1. Cs2CoO3 (space group Cmce): r2SCAN+U avg. Bader vol. (Cs) 34.6 Å³, avg. Bader vol. (Co) 9.2 Å³, avg. Bader vol. (O) 17.2 Å³
2. Rh6ScGe4 (space group P-6m2, hexagonal): DFT-r2SCAN avg. Bader vol. (Sc) 11.7 Å³, avg. Bader vol. (Rh) 16.8 Å³, avg. Bader vol. (Ge) 13.3 Å³
3. CaTi2S4 (space group P-1): DFT-r2SCAN avg. Bader vol. (Ca) 13.1 Å³, avg. Bader vol. (Ti) 9.6 Å³, avg. Bader vol. (S) 27.4 Å³
4. CrP2O6 (space group C2/c, monoclinic): r2SCAN+U avg. Bader vol. (Cr) 10.8 Å³, avg. Bader vol. (P) 2.9 Å³, avg. Bader vol. (O) 16.0 Å³
5. Cr2La2C2N (space group C2/m, monoclinic): DFT-r2SCAN avg. Bader vol. (La) 20.2 Å³, avg. Bader vol. (Cr) 9.8 Å³, avg. Bader vol. (C) 14.8 Å³, avg. Bader vol. (N) 11.7 Å³
6. AlZn3Ca3 (space group C2/m, monoclinic): DFT-r2SCAN avg. Bader vol. (Ca) 16.3 Å³, avg. Bader vol. (Zn) 33.1 Å³, avg. Bader vol. (Al) 21.3 Å³
7. C16H20N2O2 (space group P21): r2SCAN+rVV10 avg. Bader vol. (C) 8.9 Å³, avg. Bader vol. (H) 6.4 Å³, avg. Bader vol. (O) 18.7 Å³, avg. Bader vol. (N) 9.9 Å³
8. C10H14Cl2F5N3Ti (space group C2/c, monoclinic): r2SCAN+rVV10 avg. Bader vol. (N) 12.8 Å³, avg. Bader vol. (H) 6.0 Å³, avg. Bader vol. (Ti) 9.0 Å³, avg. Bader vol. (C) 8.1 Å³, avg. Bader vol. (Cl) 32.9 Å³, avg. Bader vol. (F) 15.7 Å³
9. La2RhAg (space group R-3m): DFT-r2SCAN avg. Bader vol. (La) 24.5 Å³, avg. Bader vol. (Rh) 30.4 Å³, avg. Bader vol. (Ag) 35.0 Å³
10. Zr2MgN3 (space group Pnma, orthorhombic): DFT-r2SCAN avg. Bader vol. (Mg) 4.8 Å³, avg. Bader vol. (Zr) 11.0 Å³, avg. Bader vol. (N) 14.2 Å³
11. Ag3Mg6Sr2 (space group P-62m, hexagonal): DFT-r2SCAN avg. Bader vol. (Sr) 22.2 Å³, avg. Bader vol. (Mg) 16.2 Å³, avg. Bader vol. (Ag) 48.8 Å³
12. clinopyroxene MgGeO3 (space group C2/c): DFT-r2SCAN avg. Bader vol. (Mg) 4.7 Å³, avg. Bader vol. (Ge) 7.7 Å³, avg. Bader vol. (O) 14.0 Å³
13. Mo5Nb6Ti (space group Cmmm, orthorhombic): DFT-r2SCAN avg. Bader vol. (Ti) 11.3 Å³, avg. Bader vol. (Nb) 15.9 Å³, avg. Bader vol. (Mo) 18.9 Å³
14. ThPdBaSe3 (space group Cmcm, orthorhombic): r2SCAN+rVV10 avg. Bader vol. (Ba) 26.4 Å³, avg. Bader vol. (Pd) 21.1 Å³, avg. Bader vol. (Th) 21.4 Å³, avg. Bader vol. (Se) 30.3 Å³
15. Bi2AuK4Cs (space group P6_3/mmc, hexagonal): r2SCAN+rVV10 avg. Bader vol. (Cs) 41.8 Å³, avg. Bader vol. (K) 27.3 Å³, avg. Bader vol. (Au) 40.2 Å³, avg. Bader vol. (Bi) 69.6 Å³
16. Ag2MgSc (space group Fm-3m, cubic): DFT-r2SCAN avg. Bader vol. (Sc) 11.9 Å³, avg. Bader vol. (Mg) 6.4 Å³, avg. Bader vol. (Ag) 28.6 Å³
17. ZrIn3Y3Se8 (space group R-3m, rhombohedral): r2SCAN+rVV10 avg. Bader vol. (Y) 15.2 Å³, avg. Bader vol. (In) 28.6 Å³, avg. Bader vol. (Zr) 13.8 Å³, avg. Bader vol. (Se) 34.8 Å³
18. BiIr2Hf2Sb (space group Pm, monoclinic): DFT-r2SCAN avg. Bader vol. (Hf) 14.6 Å³, avg. Bader vol. (Ir) 25.3 Å³, avg. Bader vol. (Bi) 25.1 Å³, avg. Bader vol. (Sb) 23.5 Å³
19. Zr2TiNi2Pd2As4 (space group Pm): DFT-r2SCAN avg. Bader vol. (Zr) 13.8 Å³, avg. Bader vol. (Ti) 10.7 Å³, avg. Bader vol. (Ni) 12.9 Å³, avg. Bader vol. (Pd) 17.8 Å³, avg. Bader vol. (As) 20.8 Å³
20. AlIn2LaS6 (space group C2/c, monoclinic): r2SCAN+rVV10 avg. Bader vol. (La) 21.2 Å³, avg. Bader vol. (In) 18.8 Å³, avg. Bader vol. (Al) 5.4 Å³, avg. Bader vol. (S) 30.9 Å³
21. ZnNi2O5 (space group C2/m, monoclinic): r2SCAN+U avg. Bader vol. (Zn) 10.8 Å³, avg. Bader vol. (Ni) 9.9 Å³, avg. Bader vol. (O) 14.1 Å³
22. Sn4PtIr3Sr2 (space group P-4m2, tetragonal): DFT-r2SCAN avg. Bader vol. (Sr) 18.6 Å³, avg. Bader vol. (Ir) 27.2 Å³, avg. Bader vol. (Pt) 24.9 Å³, avg. Bader vol. (Sn) 20.3 Å³
23. Pd4GeAs (space group Pnma, orthorhombic): DFT-r2SCAN avg. Bader vol. (Pd) 16.0 Å³, avg. Bader vol. (Ge) 12.4 Å³, avg. Bader vol. (As) 15.7 Å³
24. C6H6Br2Cl2CuN4 (space group C2/c, monoclinic): r2SCAN+rVV10 avg. Bader vol. (Cu) 13.6 Å³, avg. Bader vol. (C) 9.5 Å³, avg. Bader vol. (N) 13.1 Å³, avg. Bader vol. (H) 5.3 Å³, avg. Bader vol. (Br) 37.6 Å³, avg. Bader vol. (Cl) 29.9 Å³